DFT results

Task: estimate the r2SCAN+rVV10 result for the reaction HfCp(NMe2)3 → C11H22HfN3* + H* (by C-H scission; HfCp(NMe2)3 = (cyclopentadienyl)tris(dimethylamido)hafnium) at a full inhibitor layer of acetic acid (bound by AcOH → C2H3O2* + ½ H2; 7.4 per nm²) on clean W(110) (cell footprint 1.48 nm²) (remark: not checked against measurements; from a constrained structure, not a true saddle; the inhibitors move aside, over an unknown barrier).
Answer: apparent activation energy relative to the separated reactants 3.50 eV, energy barrier with respect to the adsorbed state 4.12 eV and ΔETS = ETS(with inhibitor) − ETS(without inhibitor), best site on each surface 6.72 eV